Calculated properties

Mo(s) formation from Mo(CH2CHCHCH2)3(g) and 6 N2H4(g) with 12 HCN(g) and 15 H2(g) as by-products was studied in ωB97M-V with measured sublimation enthalpies (remark: this method missed its lab check), where its enthalpy of reaction at 298 K equals 7.92 eV. the reaction 1/2 [RuCl2(CO)3]2(g) + 1/3 B2H6(g) → Ru(s) + 2/3 BCl3(g) + 3 CO(g) + H2(g) was studied in ωB97M-V with measured sublimation enthalpies (remark: this method missed its lab check), where its enthalpy of reaction at 298 K equals 0.80 eV. the reaction MoOCl4(g) + 2 SiCl4(g) + 7 H2(g) → MoSi2(s) + 12 HCl(g) + H2O(g) was studied in CCSD(T) with measured sublimation enthalpies and rev-vdW-DF2's formation energy of the solid, where its enthalpy of reaction at 298 K equals 3.39 eV. the reaction Rh(MeCp)(chd)(g) + 33/2 H2(g) → Rh(s) + 12 CH4(g) (chd: 1,3-cyclohexadiene) was studied in ωB97M(2) with measured sublimation enthalpies (remark: the same calculation in ωB97M-V missed its lab check), where its enthalpy of reaction at 298 K equals -11.65 eV. the reaction 1/2 [NiCl2]2(g) + 3 SiH3N(CH3)2(g) → NiSi2(s) + 3 CH3NCH2(g) + SiCl2(g) + 6 H2(g) was studied in ωB97M-V with measured sublimation enthalpies and rev-vdW-DF2's formation energy of the solid (remark: this method missed its lab check), where its enthalpy of reaction at 298 K equals 2.21 eV. the net reaction IrH(PF3)4 + 1/4 CH3CH2I → Ir + 4 PF3 + 1/2 CH4 + 1/4 HI (solid Ir, all other species gaseous) was studied in ωB97M-V with measured sublimation enthalpies (remark: this method missed its lab check), where its enthalpy of reaction at 298 K equals 2.06 eV. the reaction Ti(CH3)2Cp2(g) + 4 SiHCl3(g) + 4 H2(g) → TiSi2(s) + 2 SiCl4(g) + 6 C2H4(g) + 4 HCl(g) was studied in ωB97M-V with measured sublimation enthalpies and rev-vdW-DF2's formation energy of the solid (remark: this method missed its lab check), where its enthalpy of reaction at 298 K equals 3.54 eV. the reaction 7 Al(CH3CH(CH2)CH3)3(g) + TiBr4(g) → Al3Ti(s) + 4 Al(CH3CH(CH2)CH3)2Br(g) + 13 CH3C(CH2)CH3(g) + 13/2 H2(g) was studied in ωB97M(2) with measured sublimation enthalpies and rev-vdW-DF2's formation energy of the solid (remark: the same calculation in ωB97M-V missed its lab check), where its enthalpy of reaction at 298 K equals 6.71 eV. Within ωB97M-V with measured sublimation enthalpies and rev-vdW-DF2's formation energy of the solid, the reaction 2 Ni(CH2CHCH2)Cp(g) + SiH4(g) → Ni2Si(s) + 2 CpH(g) + 2 CH3CHCH2(g) (remark: this method missed its lab check) is found to have an enthalpy of reaction at 298 K of -4.94 eV.